First-principles data

MgGeN2 (space group P63/mmc) (on the lattice of FeGeN2) was studied in DFT-LDA, where its DOS near EF (about ±0.2 eV) equals 0.624 states/eV per atom.